Computed values

At the r²SCAN level, In4Au4Ba [P4_2/nmc] shows a 5p orbital population per Ba atom (occupied states) of 6.0, a Ba 5p-band center vs. E_F (occupied states) of -14.24 eV, a 5d orbital population per Au atom (occupied states) of 9.6, an Au 5d-band center vs. E_F (occupied states) of -4.85 eV, a 5s orbital population per In atom (occupied states) of 1.3 and an In 5s-band center vs. E_F (occupied states) of -5.53 eV.
At the r²SCAN level, In6AgRhBa2 [P-3m1] shows a 5p orbital population per Ba atom (occupied states) of 5.9, a Ba 5p-band center vs. E_F (occupied states) of -13.78 eV, a 4d orbital population per Rh atom (occupied states) of 8.5, a Rh 4d-band center vs. E_F (occupied states) of -2.27 eV, a 4d orbital population per Ag atom (occupied states) of 9.7 and an Ag 4d-band center vs. E_F (occupied states) of -5.12 eV.